Co2PdTe6 (P-31m, No. 162) was studied in r2SCAN+rVV10, where its states at the Fermi level equals 0.45 per eV per atom.

Within r2SCAN, Mg4In2N (I4_1/amd, No. 141) is found to have a states at the Fermi level of 0.13 per eV per atom.

Within r2SCAN, WNi9Ga2 (P4/mmm, No. 123) is found to have a states at the Fermi level of 0.26 per eV per atom.

CaLaNi2Pt6B2 (Cmmm, No. 65) was studied in r2SCAN, where its states at the Fermi level equals 0.45 per eV per atom.

Hf3SnCN (P-3m1, No. 164) was studied in r2SCAN, where its states at the Fermi level equals 0.19 per eV per atom.

Within r2SCAN, ScHfSnC (P-3m1, No. 164) is found to have a states at the Fermi level of 0.42 per eV per atom.

Ag2Pd3O8 (C2/m, No. 12) was studied in r2SCAN, where its states at the Fermi level equals 0.38 per eV per atom.

In2Ga6Al (Cmmm, No. 65) was studied in r2SCAN, where its states at the Fermi level equals 0.39 per eV per atom.

CdBi2 (I4_122, No. 98) was studied in r2SCAN+rVV10, where its states at the Fermi level equals 0.075 per eV per atom.

Within r2SCAN, Y2Sc2CSb2 (I4/mmm) is found to have a states at the Fermi level of 0.56 per eV per atom.

Within r2SCAN, Y5Ir4Si14 (P2_1/c, No. 14) is found to have a states at the Fermi level of 0.34 per eV per atom.

Within r2SCAN, MnNiPtZn (I-4m2, No. 119) is found to have a states at the Fermi level of 0.19 per eV per atom.

Within r2SCAN, Sc6Ru5Pd (Immm, No. 71) is found to have a states at the Fermi level of 0.51 per eV per atom.

Fe3CoPt12 (P4/mmm) was studied in r2SCAN, where its states at the Fermi level equals 0.75 per eV per atom.

Li2CdSn (Fm-3m, No. 225) was studied in r2SCAN, where its states at the Fermi level equals 0.30 per eV per atom.

Rh5Si3 (Pbam, No. 55) was studied in r2SCAN, where its states at the Fermi level equals 0.51 per eV per atom.